Simulation summary

| crystal | symmetry | system | method | remark | result |
|---|---|---|---|---|---|
| second transition state in the aqueous cleavage of the Si-N bond of Si(NH2)(OH)2-N(SiH3)2 (a cluster model of silicon nitride) by HO2⁻ (keeping its O-O bond) | - | 3 further explicit waters, etchant at 1 mol/L, associative path; at this point: H transfer | ωB97M-V/SMD//B3LYP-D4 | - | Wiberg bond index of the Si–N bond to the leaving group 0.69; charge of the central Si in Knizia's intrinsic atomic orbital scheme 1.79 e; q_IAO(leaving N) -1.32 e |
| amorphous InGaO_x (In/Ga = 1/1) | - | O atom (bonded to 1 In and 2 Ga; 3.10 Å from the defect) at an O vacancy holding one H (charge +1; as H on metal; the missing O was bonded to 2 In and 1 Ga; nearest metals Ga at 1.7 Å, In at 2.2 Å, In at 2.3 Å, In at 3.6 Å and In at 3.7 Å) | HSE06 on r2SCAN geometries | such values missed their lab check; a learned potential made the glass | ¹⁷O C_Q 3.93 MHz |
| a free-standing (0001) film of 6 cation layers cut from hexagonal (P-3m1) La2O3 | - | indexed on a 3.9 × 3.9 × 6.1 Å cell, 2×2 cell, bare, doped with 1 Hf for La and 1 N for O per 53 Å² cell, dopants in the middle layers | r2SCAN on r2SCAN+rVV10 geometries | not checked against measurements | solution energy (taking up monoclinic HfO2 and NH3 and giving off hexagonal La2O3 and H2O) 3.724 eV per Hf; absolute difference in vacuum-level step between the doped and undoped films 0.31 eV |
| cubic C | Fd-3m, no. 227 | Na_C, charge -2, spin 1/2, about C3v symmetry, nucleus: C with 3 C at 1.46 Å and 1 Na at 1.91 Å, 3.15 Å from the atom with the most spin, mean of 3 alike | HSE | - | ¹³C hyperfine A-tensor eigenvalue closest to zero 1.07 MHz; principal ¹³C hyperfine coupling constant of intermediate magnitude 1.18 MHz; largest-magnitude principal component of the carbon-13 HFC tensor 15.3 MHz; core spin-polarisation contribution to the ¹³C Fermi contact term -5.14 MHz |
| LaF3(0001) | - | ligand transfer F* + GeCl4 → Cl* + GeFCl3, which hands Cl to a top La atom (originally bonded to 9 F), 1.33 nm² cell | r2SCAN+rVV10 | other bonds change too; the saddle may be that of another motion | ZPE(TS) − ZPE(adsorbed state) 0.00 eV; ΔZPE‡ (separated reactants → TS) 0.02 eV |
| amorphous GaZnO_x (Ga/Zn = 1/1) | - | O atom (neighbours Ga at 1.85 Å (which has 4 O), Ga at 1.89 Å (4 O), Ga at 1.98 Å (3 O); 3.07 Å from the defect) at an O vacancy (charge 0; the missing O was bonded to 1 Ga and 3 Zn; nearest metals Zn at 1.6 Å, Ga at 1.6 Å, Zn at 1.8 Å, Ga at 3.0 Å and Zn at 3.0 Å), 1 eV broadening applied, energy calibrant: measured ZnO peak | r2SCAN with half a core hole | not checked against measurements; a learned potential made the glass | height of the only peak in the O K-edge absorption cross-section 1.33 Mb |
| Ni at a (11-23)[1-100] STGB in hcp Ru | - | 1.21 at/nm² of solute | r²SCAN | this method missed its lab check | impurity segregation energy at its preferred segregation site, relative to its preferred site in bulk ruthenium (negative if bound) -0.38 eV |
| Si | - | (Ge_Si–Si_i) defect complex, total spin moment of 0 μB in the +2 charge state and 1 μB in the +1 charge state | HSE | one charge is never the lowest (negative U) | E(+1/+2) - E_VBM 0.71 eV; E_CBM - E(+1/+2) 0.43 eV |
| the reaction 22/5 Ti5Si3(s) + Si2H6(g) → 19/5 Ti5Si4(s) + 3 TiH2(s) | - | - | optB88-vdW//rev-vdW-DF2 | not checked against measurements | electronic energy of reaction -5.20 eV; reaction free energy ΔG(T = 200 °C, p_i = 1 bar for each gas) -3.79 eV; reaction free energy ΔG(T = 300 °C, p_i = 1 bar for each gas) -3.52 eV; reaction free energy ΔG(T = 400 °C, p_i = 1 bar for each gas) -3.24 eV |
| zinc-blende BN | - | Co_B, charge 0, spin 1, about Cs symmetry, nucleus: B with 4 N at 1.53 to 1.58 Å, 2.6 Å from the atom with the most spin, mean of 2 alike | HSE | the sign means little, as η is near 1 | e²qQ/h for ¹¹B 0.22 MHz; asymmetry parameter η 0.99 |
| α-Al2O3 | R-3c, no. 167 | (Mg_Al–Zn_Al) defect complex, charge +1, spin 3/2, about C1 symmetry, nucleus: O with 3 Al at 1.88 to 1.99 Å and 1 Zn at 2.07 Å, 4.72 Å from the atom with the most spin | r2SCAN on HSE06 geometries | - | ¹⁷O C_Q -4.01 MHz; Voronoi spin population of the atom 0.234 electrons |
| GaSb | - | (Zn_Ga–V_Sb) defect complex, ground-state configuration in each charge state | HSE | not checked against measurements | min eig(P_ij), elastic dipole tensor, q = +2, E_F − E_VBM = 0 (positive for expansion) 7.5 eV; second-largest principal value of the elastic dipole tensor P_ij at q = +2 with the Fermi level at the valence band edge (positive sign for expansion) 10.2 eV; largest principal value of the elastic dipole tensor in charge state +2 with the Fermi level at the VBM (positive for lattice expansion) 10.2 eV |
| (101) surface of α-cristobalite SiO2 with 4.9 Q³ silanols/nm² | - | band of the Ru-C stretch of CH bonded to two C and Ru (one mode per cell) at the reacting site before the step O-Ru(C5H5)* + HCOOH → O-Ru(O2CH)* + CpH (earlier: RuCp2 binds at O-H and loses Cp as CpH), computational cell 1.6 nm² in area | GGA-PBEsol | such values missed their lab check in r2SCAN+rVV10; less sure, as it couples to atoms that were held | harmonic frequency 463 cm-1 |
| Ag | - | silver-vacancy-assisted migration of silver-site tin, path: the lowest for long-range travel | RPBE | a rival form or path lies close; the same calculation in PBEsol missed its lab check | pressure derivative of the migration barrier, dE_m/dP 3.9 Å³; strain derivative of the migration barrier for biaxial strain in the (111) plane (tensile positive), minimum over orientations -23 meV/%; highest slope of migration energy vs. tensile biaxial strain in the (111) plane among hop orientations -18 meV/%; minimum strain derivative of the migration barrier over orientations, uniaxial stress along [100] (tensile strain positive) -47 meV/%; largest (most positive) strain coefficient of the migration energy among orientations, under uniaxial tension along [100] 19 meV/% |
| cubic ordered Ga0.25Al0.75P | P-43m, no. 215 | Ru_Al, ordered alloy, at the chemical-potential limit that minimizes the defect formation energy, μ_Ru = -0.7 eV and μ_Al = -0.81 eV referenced to the elements | r2SCAN with HSE06 band edges | not checked against measurements | defect formation energy of the +2 charge state for E_F at the valence band edge 1.65 eV; defect formation energy of the +1 charge state for E_F at the valence band edge 1.34 eV; defect formation energy of the 0 charge state for E_F at the valence band edge 2.50 eV; defect formation energy of the -1 charge state for E_F at the valence band edge 4.34 eV; defect formation energy of the -2 charge state for E_F at the valence band edge 6.62 eV; defect formation enthalpy with the Fermi energy at midgap 2.49 eV |
| the aqueous equilibrium [Mn(C2H3O2)(H2O)4]⁺ + H2O ⇌ [Mn(C2H3O2)(OH)(H2O)4] + H⁺ | - | ligand, in any protonation state: acetate | LC-ωPBE-D3(BJ)/SMD//B3LYP-D4 with no outer waters and a literature proton hydration energy | the same calculation in ωB97M-V/SMD missed its lab check; the method's mean absolute error on like measurements is 4.1 log units | acidity constant pK_a at 25 °C 15.4 |
| bare iridium (111) substrate | - | band of the symmetric Mo-O stretch of O bonded to Ir and Mo (one mode per cell) at the reacting site before the step MoO2Cl* → MoO2* + Cl* (earlier: MoO2Cl2 dissociates at its bond to Cl), computational cell 1.0 nm² in area | r2SCAN+rVV10 | - | d_avg of the bonds involved in the stretching mode 1.768 Å; axial component of the bond's Cartesian interatomic force constant 30.5 eV/Å² |
| amorphous InZnO_x (In/Zn = 5/1) | - | O atom (bonded to 4 In; 3.53 Å from the defect) at interstitial H (charge +1; as a hydroxyl; nearest metals Zn at 2.4 Å, In at 2.7 Å, In at 2.8 Å, In at 3.0 Å and In at 3.5 Å) | r²SCAN | such values missed their lab check; a learned potential made the glass | ¹⁷O C_Q 3.37 MHz; electric field gradient asymmetry parameter 0.41 |
| reaction Al(hfac)(CH3)2* → Al(CH3)2* + hfac* on Al/Cu-terminated θ-CuAl2(101) | - | hfac: hexafluoroacetylacetonate | harmonic transition-state theory on RPBE//rev-vdW-DF2 | the surface itself rearranges; no saddle, and the path may rise further | log₁₀(k_−1/s⁻¹), reverse step, per site with θ = 1 for each reacting adsorbate, T = 300 °C 13.1 |
| RhO(chd)* dissociation to RhO* + chd* on the (211) surface of rhodium | - | chd: 1,3-cyclohexadiene | harmonic transition-state theory on rev-vdW-DF2 | this method missed its lab check on barriers; an adsorbate's ring lies on the surface, and has nearly left its metal; the barrier may be too low, as DFT didn't follow the whole path | log10(k_f/s⁻¹) at 200 °C 11.2; log10(k_f/s⁻¹) at 300 °C 11.4; log10(k_f/s⁻¹) at 400 °C 11.6 |
| GaN | - | (As_N–As_N) defect complex, charge +1, spin 1/2, about Cs symmetry, nucleus: Ga with 4 N at 1.95 to 1.96 Å, 3.31 Å from the atom with the most spin, mean of 2 alike | PBEsol on HSE06 geometries | the isotropic part lacks core polarization | isotropic hf interaction constant a of ⁶⁹Ga -5.32 MHz; dipolar hyperfine coupling T(⁶⁹Ga) (A∥ = A_iso + 2T) 1.00 MHz |
| amorphous In-Ga-Zn oxide (In:Ga:Zn = 2:3:1) | - | O atom (bonded to 1 Ga and 2 Zn; 2.67 Å from the defect) at an O vacancy holding one H (charge +1; as H on metal; the missing O was bonded to 2 In and 1 Ga; nearest metals Ga at 1.9 Å, In at 1.9 Å, In at 2.5 Å, Ga at 2.9 Å and Zn at 3.0 Å) | LAK on r2SCAN geometries | such values missed their lab check; a learned potential made the glass | ¹⁷O C_Q 5.34 MHz |
| orthorhombic HfSi2 | Cmcm, no. 63 | freestanding 0.47 nm (110) film, 8 atomic planes thick, silicon outermost on each side, initially 0.38 Å from the silicon plane beneath | RPBE on rescaled r2SCAN geometries | - | electronic density of states at the Fermi energy, N(E_F) 0.451 states/(eV atom) |
| amorphous In-Ga-Zn-O (In:Ga:Zn = 1:4:1) | - | O atom (bonded to 2 Ga and 1 Zn; to 1 In and 2 Ga without the defect; 1.70 Å from the defect) at interstitial H (charge -1; as a hydroxyl; nearest metals Ga at 2.4 Å, In at 2.4 Å, Ga at 2.5 Å, Zn at 2.6 Å and Ga at 2.7 Å) | r²SCAN | not checked against measurements; a learned potential made the glass; metals trap two of the electrons, and in HSE06 such forms are almost never as stable as charge +1; without the cell's charged background, about 0.2 eV higher per unit of positive charge; with the core hole its sign may differ | initial-state ΔBE(O 1s) vs. the O mean in the defect-free film -0.57 eV; ΔE_B(O 1s, initial state) with respect to the same site in the defect-free cell -0.81 eV |